Calculated properties

r2SCAN+D3(BJ) gives a sheet of Mg2Ga2S5 in P-3m1 (1 layer) a mean electron mass of 0.21 m_e.